Simulation summary

We ran HSE06-D3//r²SCAN+rVV10 on NO adsorbed on silicon (100)-(2×1) terminated with one Cl per dimer atom (coverage 0.85 per nm², reacted: its N on 2 Si, its O on 1 Si, inserted into a surface bond, and in the surface 2 Si-Si bonds opened) (remark: not checked against measurements; other products may be lower) and found that its energy change on reactive adsorption of the gas-phase molecule (negative if exothermic) is -1.18 eV.